First-principles data

Task: estimate the r2SCAN result for an O atom (bonded to 1 In and 2 Ga; 2.48 Å from the defect) at an O vacancy (charge 0; the missing O was bonded to 3 In and 1 Ga; nearest metals In at 1.7 Å, Ga at 1.8 Å, In at 2.2 Å, In at 2.6 Å and Ga at 3.0 Å) in non-crystalline In-Ga oxide of metal composition In:Ga = 1:1 (remark: not checked against measurements; a learned potential made the glass; with the core hole its sign may differ).
Answer: initial-state O 1s binding-energy shift (relative to its element's mean in the defect-free film) 0.04 eV and initial-state O 1s binding-energy shift (relative to the same atom without the defect) 0.23 eV

Q: What does r2SCAN give for an O atom (bonded to 1 In, 1 Ga and 1 Zn; 2.92 Å from the defect) at an O vacancy (charge +2; the missing O was bonded to 1 Ga and 3 Zn; nearest metals Ga at 1.8 Å, Zn at 2.0 Å, Zn at 2.3 Å, Zn at 2.5 Å and Ga at 2.9 Å) in a-InGaZnO (In:Ga:Zn = 1:1:4) (remark: not checked against measurements; a learned potential made the glass; without the cell's charged background, about 0.2 eV higher per unit of positive charge; with the core hole its sign may differ)?
A: The initial-state O 1s binding-energy shift (relative to its element's mean in the defect-free film) is 0.08 eV and the initial-state O 1s binding-energy shift (relative to the same atom without the defect) is 0.42 eV.

Q: What does r2SCAN give for an O atom (bonded to 2 In and 2 Zn; 2.51 Å from the defect) at interstitial H (charge -1; as H on metal; nearest metals Zn at 1.8 Å, In at 1.9 Å, Ga at 2.6 Å, Ga at 3.0 Å and In at 3.0 Å) in amorphous In-Ga-Zn oxide (In:Ga:Zn = 3:2:1) (remark: not checked against measurements; a learned potential made the glass; usually not the lowest form at this charge; without the cell's charged background, about 0.2 eV higher per unit of positive charge; with the core hole its sign may differ)?
A: The initial-state O 1s binding-energy shift (relative to its element's mean in the defect-free film) is -0.62 eV and the initial-state O 1s binding-energy shift (relative to the same atom without the defect) is -0.31 eV.

Q: What does r2SCAN give for an O atom (bonded to 1 Ga and 2 Zn; 3.83 Å from the defect) at an O vacancy with two H 2.7 and 4.2 Å away (charge +2; as one H on metal and a hydroxyl; the missing O was bonded to 3 Ga; the metals nearest to the vacant site are Ga at 2.0 Å, Ga at 2.1 Å, Ga at 2.4 Å, Ga at 2.8 Å and Ga at 3.4 Å) in non-crystalline Ga-Zn oxide of metal composition Ga:Zn = 5:1 (remark: not checked against measurements; a learned potential made the glass; without the cell's charged background, about 0.2 eV higher per unit of positive charge; with the core hole its sign may differ)?
A: The initial-state O 1s binding-energy shift (relative to its element's mean in the defect-free film) is -0.55 eV and the initial-state O 1s binding-energy shift (relative to the same atom without the defect) is -0.13 eV.

Q: What does r2SCAN give for an O atom (bonded to 4 In; 3.13 Å from the defect) at an O vacancy holding two H (charge +2; as one H on metal and a hydroxyl; the missing O was bonded to 4 In; nearest metals In at 1.9 Å, In at 2.4 Å, In at 2.5 Å, In at 2.9 Å and Zn at 3.5 Å) in non-crystalline In-Zn oxide of metal composition In:Zn = 2:1 (remark: not checked against measurements; a learned potential made the glass; without the cell's charged background, about 0.2 eV higher per unit of positive charge; with the core hole its sign may differ)?
A: The initial-state O 1s binding-energy shift (relative to its element's mean in the defect-free film) is -0.19 eV and the initial-state O 1s binding-energy shift (relative to the same atom without the defect) is 0.20 eV.

Q: What does r2SCAN give for an O atom (bonded to 2 Ga and 1 Zn; 2.79 Å from the defect) at interstitial H (charge -1; as a hydroxyl; nearest metals Ga at 2.5 Å, Zn at 2.5 Å, Zn at 2.5 Å, Ga at 3.0 Å and Ga at 3.0 Å) in non-crystalline Ga-Zn oxide of metal composition Ga:Zn = 2:1 (remark: not checked against measurements; a learned potential made the glass; metals trap two of the electrons; includes a lasting rearrangement of the glass; without the cell's charged background, about 0.2 eV higher per unit of positive charge; with the core hole its sign may differ)?
A: The initial-state O 1s binding-energy shift (relative to its element's mean in the defect-free film) is 0.20 eV and the initial-state O 1s binding-energy shift (relative to the same atom without the defect) is 0.17 eV.

Task: estimate the r2SCAN result for an O atom (bonded to 3 In; 2.93 Å from the defect) at an O vacancy holding one H (charge +1; as H on metal; the missing O was bonded to 1 In and 2 Ga; nearest metals Ga at 1.9 Å, Ga at 2.5 Å, In at 2.6 Å, In at 2.9 Å and Ga at 3.6 Å) in non-crystalline In-Ga oxide of metal composition In:Ga = 2:1 (remark: not checked against measurements; a learned potential made the glass; without the cell's charged background, about 0.2 eV higher per unit of positive charge; with the core hole its sign may differ).
Answer: initial-state O 1s binding-energy shift (relative to its element's mean in the defect-free film) -0.45 eV and initial-state O 1s binding-energy shift (relative to the same atom without the defect) 0.13 eV

Q: What does r2SCAN give for an O atom (bonded to 1 In and 2 Ga; 3.30 Å from the defect) at an O vacancy (charge +2; the missing O was bonded to 1 In and 2 Ga; nearest metals Ga at 2.1 Å, Ga at 2.4 Å, Ga at 2.8 Å, In at 3.2 Å and Ga at 3.4 Å) in amorphous In-Ga oxide (In:Ga = 1:2) (remark: not checked against measurements; a learned potential made the glass; includes a lasting rearrangement of the glass; without the cell's charged background, about 0.2 eV higher per unit of positive charge; with the core hole its sign may differ)?
A: The initial-state O 1s binding-energy shift (relative to its element's mean in the defect-free film) is 0.30 eV and the initial-state O 1s binding-energy shift (relative to the same atom without the defect) is 0.04 eV.

Q: What does r2SCAN give for an O atom (bonded to 4 Zn; 3.35 Å from the defect) at interstitial H (charge +1; as a hydroxyl; nearest metals Ga at 2.4 Å, Ga at 2.5 Å, Zn at 2.6 Å, Zn at 2.7 Å and Ga at 2.9 Å) in a-InGaZnO (In:Ga:Zn = 1:3:6) (remark: not checked against measurements; a learned potential made the glass; without the cell's charged background, about 0.2 eV higher per unit of positive charge; with the core hole its sign may differ)?
A: The initial-state O 1s binding-energy shift (relative to its element's mean in the defect-free film) is -0.19 eV and the initial-state O 1s binding-energy shift (relative to the same atom without the defect) is 0.02 eV.

Q: What does r2SCAN give for an O atom (bonded to 2 In and 2 Zn; to 3 In and 1 Zn without the defect; 3.34 Å from the defect) at an O vacancy (charge 0; the missing O was bonded to 4 In; nearest metals In at 1.8 Å, In at 2.0 Å, In at 2.4 Å, In at 2.7 Å and In at 3.9 Å) in a-InGaZnO (In:Ga:Zn = 10:1:1) (remark: not checked against measurements; a learned potential made the glass; with the core hole its sign may differ)?
A: The initial-state O 1s binding-energy shift (relative to its element's mean in the defect-free film) is 0.09 eV and the initial-state O 1s binding-energy shift (relative to the same atom without the defect) is -0.02 eV.

Q: What does r2SCAN give for an O atom (bonded to 2 In and 2 Zn; 3.26 Å from the defect) at an O vacancy (charge +2; the missing O was bonded to 2 In and 2 Zn; nearest metals Zn at 2.1 Å, Zn at 2.2 Å, In at 2.3 Å, In at 2.8 Å and In at 3.3 Å) in non-crystalline In-Zn oxide of metal composition In:Zn = 1:1 (remark: not checked against measurements; a learned potential made the glass; without the cell's charged background, about 0.2 eV higher per unit of positive charge; with the core hole its sign may differ)?
A: The initial-state O 1s binding-energy shift (relative to its element's mean in the defect-free film) is 0.04 eV and the initial-state O 1s binding-energy shift (relative to the same atom without the defect) is 0.25 eV.

Q: What does r2SCAN give for an O atom (bonded to 1 In, 1 Ga and 2 Zn; 2.92 Å from the defect) at an O vacancy holding one H (charge -1; as H on metal; the missing O was bonded to 3 In and 1 Zn; nearest metals In at 1.8 Å, In at 2.2 Å, Zn at 2.2 Å, In at 2.3 Å and Zn at 3.7 Å) in a-InGaZnO (In:Ga:Zn = 2:1:2) (remark: not checked against measurements; a learned potential made the glass; it may ionize in a larger cell; metals trap two of the electrons, and in HSE06 such forms are almost never as stable as charge +1; without the cell's charged background, about 0.2 eV higher per unit of positive charge; with the core hole its sign may differ)?
A: The initial-state O 1s binding-energy shift (relative to its element's mean in the defect-free film) is 0.29 eV and the initial-state O 1s binding-energy shift (relative to the same atom without the defect) is -0.14 eV.